Simulation summary

r2SCAN run on m-HfO2, Hf-site Pb (remark: this charge state isn't settled) finished: nearest-neighbor Pb-O distance (charge state +2) = 2.10 Å, Pb off-site displacement, q = +2 = 0.20 Å, nearest-neighbor Pb-O distance (charge state +1) = 2.11 Å, Pb off-site displacement, q = +1 = 0.10 Å
HSE06 run on HfZrO4 (P-1), Pb on Zr's site, an ordered alloy (remark: this charge state isn't settled) finished: nearest-neighbor Pb-O distance (charge state +2) = 2.07 Å, Pb off-site displacement, q = +2 = 0.22 Å, nearest-neighbor Pb-O distance (charge state 0) = 2.10 Å, Pb off-site displacement, q = 0 = 0.04 Å, nearest-neighbor Pb-O distance (charge state -2) = 2.25 Å, Pb off-site displacement, q = -2 = 0.11 Å
HSE06 run on cubic In2O3, In-site Pb, on the 24d site with 6 O neighbours at a mean 2.19 Å finished: nearest-neighbor Pb-O distance (charge state +1) = 2.13 Å, Pb off-site displacement, q = +1 = 0.01 Å